Within HSE06, chlorine substituting for oxygen in amorphous gallium zinc oxide with Ga:Zn = 2:1 (in place of an O atom that had two Ga neighbors at 1.83 and 1.84 Å and one Zn neighbor at 2.02 Å) (remark: a learned potential made the glass; not checked against measurements; one site in one model; includes a lasting rearrangement of the glass) is found to have a Fermi level, counted upwards from the conduction band minimum, at which the ion takes two electrons and parts into a neutral O vacancy and a distant ion (charge +1) of 0.12 eV. Within HSE06, a single Cl-for-O substitution in an amorphous InGaZnO4 model obtained by cooling at 270 K ps⁻¹ (O site originally coordinated by Ga (1.82 Å) and two In (2.14 and 2.32 Å)) (remark: a learned potential made the glass; not checked against measurements; one site in one model; includes a lasting rearrangement of the glass) is found to have a Fermi level, counted upwards from the conduction band minimum, at which the ion takes two electrons and parts into a neutral O vacancy and a distant ion (charge +1) of 0.42 eV. chlorine substituting for oxygen in amorphous indium gallium oxide with In:Ga = 1:1 (O site originally coordinated by Ga (1.83 Å) and two In (2.09 and 2.10 Å)) was studied in HSE06 (remark: a learned potential made the glass; not checked against measurements; one site in one model; includes a lasting rearrangement of the glass), where its Fermi level, counted upwards from the conduction band minimum, at which the ion takes two electrons and parts into a neutral O vacancy and a distant ion (charge +1) equals 0.83 eV. a substitutional fluorine impurity (F_O) in amorphous In-Ga-Zn-O of composition In:Ga:Zn = 1:3:6 (in place of an O atom that had two Ga neighbors at 1.82 and 1.90 Å and one Zn neighbor at 2.02 Å) was studied in DD-PBE0 (remark: a learned potential made the glass; not checked against measurements; one site in one model), where its Fermi level, counted upwards from the conduction band minimum, at which the ion takes two electrons and parts into a neutral O vacancy and a distant ion (charge +1) equals -0.49 eV.